Calculated properties

At the optB88-vdW//rev-vdW-DF2 level, the reaction Al(CH3)3* + RuCl4* → Al(CH3)3Cl* + RuCl3* on Ru(0001) (remark: this method puts whole depositions too far uphill; a bond is so stretched that an adsorbate may be little more than its pieces) shows a ΔEr (each adsorbed species calculated separately) of -0.29 eV.
According to optB88-vdW//rev-vdW-DF2, the reaction (CH3)3CN* → CH3C(CH2)(CH3)N* + H* on Mo(111) (remark: not checked against measurements) has a ΔEr (each adsorbed species calculated separately) of -0.11 eV.